First-principles data

When a shorted capacitor of wurtzite Al0.86Sc0.14N (0001) between Nb-ended NbN(111) electrodes (8 cation planes thick, ordered alloy with zigzag chains of the rarer cation, rock-salt NbN strained to fit the film, abrupt single-domain model, at the interface that the polarization points away from) is calculated with r²SCAN+rVV10 (remark: not checked against measurements), the areal density of contacts between nitrogen in the film and niobium in the electrode is 18.1 per nm², the minimum N(film)–Nb(electrode) interatomic distance d_min is 2.10 Å, the average N–Nb contact length (N in the film, Nb in the electrode) is 2.35 Å, the areal density of contacts between aluminum in the film and niobium in the electrode is 19.7 per nm², the minimum Al(film)–Nb(electrode) interatomic distance d_min is 2.70 Å and the average Al–Nb contact length (Al in the film, Nb in the electrode) is 3.04 Å.